formula, symmetry, case, method, remark, result, lab value
Na2TaBiO6, R3, "Cd incorporated on the Na sublattice (site 2 of 2), 1-in-8 replacement", r²SCAN, doubtful, calculated maximum gap around the Fermi energy 1.547 eV, -
(11-20) Ti2Ru3Sb2 surface, R3m, 6.5 Å thick, N12, doubtful: it includes the strain energy of another functional's geometry, surface energy γ 1.91 J/m^2, -
(101) Sr2PdIn2Sn4 surface, I4/mmm, 5.7 Å thick, HSE06, -, calculated band gap 0.00 eV, -
(001) CrB-type strontium monogermanide surface, -, 14.5 Å thick, HSE06, doubtful, WF 2.90 eV, -
(11-20) Ti2InS surface, R3m, 10.0 Å thick, HSE06, doubtful: it includes the strain energy of another functional's geometry, surface energy γ 1.24 J/m^2, -
Ga6AlAs6Sb, R3m, "neutral Ga vacancy (site 6 of 6), 42-atom cell, from the pure elements", r²SCAN, -, formation energy 2.53 eV, -
cadmium monosulfide, R3m, -, SevenNet-0 (machine-learned potential), -, enthalpy of formation -0.64 eV/atom, "CdS (α, wurtzite, P63mc): formation enthalpy -34.5 kcal/mol (298 K)"
Ni2Se3, R-3c, -, r²SCAN, -, average volume per atom 17.3 Å³/atom, -